Simulation summary

Calculations on a two-dimensional crystal of ordered W0.5Mo0.5O2 [No. 8] (2-layer) with PBE+D3(BJ) yield an E_vac − E_CBM of 5.35 eV.
Calculations on a two-dimensional crystal of ordered Sn0.5Ge0.5Se [No. 26] (2-layer) with HSE06@PBE (remark: doubtful) yield an E_vac − E_CBM of 3.10 eV.
Calculations on the (10-10) surface of wurtzite AlAs [P63mc] (10.5 Å film) with DFT (PBE) yield an E_vac − E_CBM of 3.77 eV. As measured, AlAs (F-43m) has an electron affinity of 3.5 eV (approximate value).
Calculations on the (110) face of CuInTe2 (copper indium ditelluride) [No. 122] (6.7 Å thick) with DFT (PBE) yield an E_vac − E_CBM of 4.30 eV.
With PBE+D3, we obtain for the (100) face of ordered Ga0.4Al0.6P0.4As0.6 [No. 44] (5.9 Å thick) an E_vac − E_CBM of 4.92 eV.
Calculations on a two-dimensional crystal of BiSbTe3 [No. 160] (2-layer) with SCAN yield an E_vac − E_CBM of 4.44 eV.
Calculations on the (100) surface of Pb3S2Se [C2/m] (6.4 Å film) with DFT (PBE) yield an E_vac − E_CBM of 4.32 eV.
With HSE06 hybrid DFT, we obtain for a neutral vacancy on the sulfur sublattice (VS) in a sheet of WSSe (36-atom supercell) (remark: doubtful) an E_vac − E_CBM of 3.54 eV.
With LAK, we obtain for a two-dimensional crystal of HfSeS [No. 156] (2-layer) an E_vac − E_CBM of 4.92 eV.
With r2SCAN meta-GGA, we obtain for the (10-10) face of 2H-carborundum (d_slab = 8.0 Å, hydrogen termination) an E_vac − E_CBM of 1.78 eV.
With PBE+D3(BJ), we obtain for the (001) face of rock-salt zinc(II) oxide (10.7 Å thick) an E_vac − E_CBM of 4.25 eV. When ZnO (wurtzite, P63mc) is measured, the electron affinity is 4.35 eV.
With HSE06 hybrid DFT, we obtain for the (100) face of ordered Hf0.5Ti0.5O2 [No. 119] (5.9 Å thick) an E_vac − E_CBM of 3.58 eV.
With r2SCAN meta-GGA, we obtain for the (100) face of Si5C [No. 119] (d_slab = 5.3 Å, hydrogen termination) an E_vac − E_CBM of 3.80 eV.
With LAK, we obtain for a sheet of Bi2InSbTe6 (remark: doubtful) an E_vac − E_CBM of 4.35 eV.
With PBE+D3(BJ)+SOC, we obtain for a two-dimensional crystal of β-gallium(II) selenide (3-layer) an E_vac − E_CBM of 4.00 eV. Experimentally, GaSe (phase not stated) has an electron affinity of 3.35 eV.
Calculations on the (010) face of Si2As2O [No. 36] (12.6 Å thick) with DFT (PBE) yield an E_vac − E_CBM of 4.57 eV.
Calculations on the (11-20) face of PdTeSe [No. 156] (3.9 Å thick) with DFT (PBEsol) yield an E_vac − E_CBM of 4.12 eV.
Calculations on the (110) face of cubic strontium difluoride (8.2 Å thick) with DFT (PBEsol) yield an E_vac − E_CBM of 0.93 eV.
Calculations on a two-dimensional crystal of ZrSn2S6 (zirconium tin sulfide) with DFT (PBEsol) yield an E_vac − E_CBM of 5.67 eV.
With r2SCAN meta-GGA, we obtain for the (11-20) face of ordered Ga0.5Al0.5As0.5Sb0.5 [No. 156] (6.3 Å thick) an E_vac − E_CBM of 4.61 eV.
Calculations on the (110) face of fluorite-type barium dichloride (12.9 Å thick) with PBEsol+D3(BJ) yield an E_vac − E_CBM of 0.53 eV.
Calculations on the (010) surface of SiO2 [Pna21] (7.0 Å film) with HSE06@PBE yield an E_vac − E_CBM of 3.84 eV. As measured, SiO2 (amorphous) has an electron affinity of 0.9 eV (298 K).
Calculations on the (0001) surface of SnO2 [P3121] (6.4 Å film) with DFT (PBE) yield an E_vac − E_CBM of 6.56 eV. Measurements on SnO2 (P42/mnm) find an electron affinity of 4.8 eV.
With DFT (PBE), we obtain for the (11-20) face of AlBN2 [No. 160] (4.3 Å thick) an E_vac − E_CBM of 3.88 eV.